compound & case & method & result \\
\hline
second intermediate species formed as HF splits the silicon–oxygen bond of SiF3-OSiH3 (a cluster mimicking SiO2) in aqueous solution & 6 further explicit waters, etchant at 1 mol/L, associative path; at this point: adduct & B3LYP-D4/C-PCM & d(Si–O) for the bond to the leaving group 1.786 Å \\
second intermediate in the aqueous cleavage of the Si-O bond of Si(CF3)(OH)2-OSiH3 (a cluster model of a low-k film or a silane's monolayer) by water & 3 further explicit waters, in pure water, associative path; at this point: adduct & B3LYP-D4/C-PCM & d(Si–O) for the bond to the leaving group 1.669 Å \\
second transition state in the aqueous cleavage of the Si-O bond of Si(OH)2-O in the ring Si(OH)2O(SiH2O)4 (a cluster model of SiO2) by H2F3⁻ & 3 further explicit waters, etchant at 1 mol/L, associative path; at this point: Si-O breaks and 2 H transfers & B3LYP-D4/C-PCM & d(Si–O) for the bond to the leaving group 1.944 Å; magnitude of the unstable-mode frequency 373 cm⁻¹ \\
second intermediate in the aqueous cleavage of the Si-O bond of Si(OH)3-OPO(OH)2 (a cluster model of phosphosilicate glass) by H2F3⁻ & 3 further explicit waters, etchant at 1 mol/L, associative path; at this point: adduct & B3LYP-D4/C-PCM & d(Si–O) for the bond to the leaving group 1.807 Å; Si–F bond distance (new bond) 1.713 Å; new bond–leaving group bond angle 175 degrees \\
second transition state for Si–O bond cleavage in Si(OH)2F-OSi(OH)3 (SiO2 cluster model) by HF in aqueous solution & no further explicit waters, etchant at 1 mol/L, associative path; at this point: Si-O breaks and H transfer & B3LYP-D4/C-PCM & d(Si–O) for the bond to the leaving group 1.908 Å; magnitude of the unstable-mode frequency 1342 cm⁻¹ \\
second transition state in the aqueous cleavage of the Si-O bond of Si(OH)2-O in the ring Si(OH)2O(SiH2O) (a cluster model of strained SiO2) by HO2⁻ (keeping its O-O bond) & 3 further explicit waters, etchant at 1 mol/L, associative path; at this point: Si-O breaks & B3LYP-D4/C-PCM & d(Si–O) for the bond to the leaving group 2.160 Å; magnitude of the unstable-mode frequency 167 cm⁻¹ \\